## monoclinic hafnium dioxide, Sr-F pair (Sr_Hf–F_O), minimum-energy configuration at every charge state
DFT (r2SCAN) results
remark: not checked against measurements
defect relaxation volume in charge state -1 at EF = E_VBM: 13.7 Å³
trace of the relaxation volume tensor for q = -1, EF at the CBM: 12.9 Å³
∂E^f/∂ε_biax, (001) plane, tensile ε > 0, q = -1, EF = VBM: -245 meV/%
strain coefficient of the formation energy for uniaxial stress along [100], tension positive, charge state q = -1, EF = VBM: -124 meV/%

## CaF2 (space group Fm-3m), interstitial La, in the lowest form on its migration path
DFT (r2SCAN) results
remark: not checked against measurements
defect relaxation volume in charge state +3 at EF = E_VBM: 40.7 Å³
trace of the relaxation volume tensor for q = +3, EF at the CBM: 73.0 Å³

## bixbyite In2O3 (space group Ia-3), Hf on In's site next to N on O's site, in its lowest form at each charge
DD-r2SCAN results
remark: not checked against measurements
V_rel (q = 0): 0.8 Å³
lowest (most negative or least positive) strain derivative of the formation energy among defect orientations, (001) biaxial tension, q = 0: -18 meV/%
maximum dE_f/dε over defect orientations for biaxial tensile strain in the (001) plane, charge state 0: -3 meV/%
minimum ∂E_form/∂ε over orientations, uniaxial tension along [110] with lateral relaxation, charge state 0: -14 meV/%
dE_f/dε for uniaxial stress ∥ [110] (ε > 0 in tension, q = 0, max. over orientations): 5 meV/%

## bixbyite yttrium(III) oxide, Fe interstitial, lowest-energy structure on the migration pathway
hybrid DFT (HSE06) results
remark: not checked against measurements
defect relaxation volume in charge state +3 at EF = E_VBM: 16.5 Å³
trace of the relaxation volume tensor for q = +3, EF at the CBM: 30.4 Å³

## monoclinic zirconium oxide, F-Cl pair (F_i–Cl_O), minimum-energy configuration at every charge state
DFT (r2SCAN) results
remark: not checked against measurements
defect relaxation volume in charge state -1 at EF = E_VBM: 11.4 Å³
trace of the relaxation volume tensor for q = -1, EF at the CBM: 11.3 Å³

## wurtzite gallium(III) nitride, vacancy-Mn pair (V_N–Mn_Ga), minimum-energy configuration at every charge state
DD-r2SCAN results
remark: not checked against measurements
defect relaxation volume in charge state -1 at EF = E_VBM: -1.3 Å³
trace of the relaxation volume tensor for q = -1, EF at the CBM: -7.3 Å³
∂E^f/∂ε_biax, (001) plane, tensile ε > 0, q = -1, EF = VBM: 65 meV/%
dE_f/dε for uniaxial stress ∥ [100] (ε > 0 in tension, q = -1, EF = E_VBM, min. over orientations): -28 meV/%
formation energy change per unit tensile strain under [100] uniaxial stress, highest value over orientations, q = -1, EF at the valence band maximum: 47 meV/%

## beta-trisilicon tetranitride, Hf-C pair (Hf_Si–C_Si), minimum-energy configuration at every charge state
DD-r2SCAN results
remark: not checked against measurements
defect relaxation volume in charge state +1 at EF = E_VBM: 6.8 Å³
trace of the relaxation volume tensor for q = +1, EF at the CBM: 9.1 Å³

## V2AlC (space group P63/mmc), interstitial B, most stable site, B next to 3 Al and 3 V
DFT (r2SCAN) results
remark: rough, from a coarse k-mesh
trace of the relaxation volume tensor: 2.8 Å³

## 4H-SiC (space group P63mc), Be on Si's site next to F on C's site, in its lowest form at each charge
hybrid DFT (HSE06) results
remark: not checked against measurements
defect relaxation volume in charge state +1 at EF = E_VBM: 1.6 Å³
trace of the relaxation volume tensor for q = +1, EF at the CBM: 1.9 Å³
∂E^f/∂ε_biax, (001) plane, tensile ε > 0, q = +1, EF = VBM: -62 meV/%
dE_f/dε for uniaxial stress ∥ [100] (ε > 0 in tension, q = +1, EF = E_VBM, min. over orientations): -40 meV/%
formation energy change per unit tensile strain under [100] uniaxial stress, highest value over orientations, q = +1, EF at the valence band maximum: 6 meV/%

## beta-Ga2O3 (space group C2/m), Ca on Ga's site next to Hf on Ga's site, in its lowest form at each charge
hybrid DFT (HSE06) results
remark: not checked against measurements
defect relaxation volume in charge state +1 at EF = E_VBM: 21.4 Å³
trace of the relaxation volume tensor for q = +1, EF at the CBM: 28.8 Å³